LDA run on InNi2Ta (space group Fm-3m) finished: formation energy = -0.22 eV/atom
MACE-MPA-0+D3(BJ) (machine-learned potential) run on BiScSe2Cl2 (space group Cm) finished: volume = 27.5 A^3/atom
MS-PBEl run on Ru2La2GeSi (space group P4mm), external pressure of 4 GPa finished: volume = 20.6 A^3/atom
mBJ run on CdNaCsO2 (space group C2/m) finished: computed band gap = 3.00 eV
r2SCAN+SOC run on VTiGe4 (space group C2/m) finished: volume = 15.3 A^3/atom
r2SCAN-L run on BaSrBr2 (space group R-3m) finished: N(E) within ~0.2 eV of E_F = 0.613 states/eV per atom, average Fermi velocity = 2.216 10⁵ m/s
PBEsol run on Al2In2N3As (space group Cmm2), external pressure of 1.5 GPa finished: volume = 15.2 A^3/atom
HSE06+BSE run on cubic spinel zinc germanate finished: refractive index at λ = 589 nm from the Bethe–Salpeter equation = 2.051; vs experimental value: Zn2GeO4 (R-3): refractive index = 1.769 (at 589 nm, middle principal value)
HSE06 run on Ga2In3Sb5 (space group R3m) (remark: doubtful: it includes the strain energy of another functional's geometry) finished: formation energy = -0.21 eV/atom
evGW@r2SCAN run on Zn3MgS3Te (space group P3m1), at the lattice parameters of CdZn3S3Te finished: computed lowest direct band-gap energy E_dir = 1.735 eV
PBEsol run on K2Ca2BiAs (space group P4mm) finished: ρ = 3.399 g/cm³, average nearest-neighbor distance = 3.151 Å, length of lattice vector a = 5.193 Å, unit-cell edge length c = 8.014 Å, Bi-site bond length averaged over the 4 nearest neighbours = 3.162 Å
HSE06 run on Ir2SbAsSe2 (space group P21), -2.25% uniaxial strain along [001], other dimensions held finished: computed lowest direct band-gap energy E_dir = 2.103 eV
HSE06 run on Ag4CuRh (space group Pmmm) finished: volume = 16.2 A^3/atom
HSE06 run on Bi2YLa (space group R-3m) finished: volume = 33.9 A^3/atom
r²SCAN run on NaLa2CsTe4 (space group P2/m), on the lattice of NaLa2TlTe4 (remark: without LO-TO splitting) finished: maximum zone-center phonon frequency (no LO-TO splitting) = 160 1/cm
PET-OMat-S (machine-learned potential) run on PdIr (space group P4/mmm) finished: formation energy = 0.17 eV/atom